DFT results

formula & symmetry & system & functional & remark & electron work function [eV] \\
\hline
hexagonal Ni3GeTe2 & P6_3/mmc, #194 & ultrathin sheet, 1 layer & r²SCAN+D3(BJ) & - & 4.40 \\
tetragonal Nb7Ti (1 0 0) surface & I4/mmm, #139 & 4.6 Å film & DFT-r2SCAN & - & 4.44 \\
Ta3NbP4 & Imm2 & (100) surface, 4.9 Å film & DFT-PBEsol & - & 4.42 \\
tetragonal Bi2Cu2O2SSe & P4mm, #99 & ultrathin sheet, 2 layers & SOGGA & doubtful & 5.97 \\
rhombohedral InAu2Mg4 (10-11) surface & R-3m, #166 & 7.9 Å film & DFT-r2SCAN & - & 3.45 \\
Cr2NbMoN4 & P3m1 & (11-20) surface, 7.0 Å film & DFT-HSE06 & - & 4.00 \\
orthorhombic In3SbTe2 (indium antimony telluride) & Immm, #71 & (1 0 0) surface, 8.6 Å film & r²SCAN+SOC & - & 4.50 \\
tetragonal CuAg2SbTe4 (1 0 0) surface & I-42m, #121 & 6.2 Å film & DFT-r2SCAN & - & 5.14 \\
Ba2LaAg6 & - & (10-10) film, about 7 Å thick ({11-20} on the underlying hexagonal axes), with Hg for the outermost Ag & DFT-r2SCAN & - & 3.10 \\
MgHf4Zn5 & P4/mmm & (110) surface, 9.1 Å film & optPBE-vdW & - & 4.26 \\
AlSr & - & (11-20)-oriented film, about 9 Å thick, with In for the outermost Al & DFT-HSE06 & - & 3.38 \\
orthorhombic Pd2ZrSi2 (0 1 0) surface & Cmc2_1, #36 & 22.4 Å film & DFT-HSE06 & - & 4.28 \\
hexagonal Ir2Mg4GeSi (11-20) surface & P-6m2, #187 & 6.3 Å film & DFT-HSE06 & - & 4.11 \\
Ru3Rh & Imm2 & (100) surface, 4.0 Å film & r²SCAN+SOC & - & 4.51 \\
AlPdZr2 & - & (110)-oriented film, about 11 Å thick, with Si for the outermost Al & DFT-r2SCAN & - & 3.62 \\
tetragonal SnNiHf4 (1 0 1) surface & P4/mcc, #124 & 6.3 Å film & r²SCAN+rVV10 & - & 3.90 \\